With SG4, we obtain for the (100) surface of Nb7Mo (I4/mmm) (11.5 Å film) a work function φ of 4.50 eV.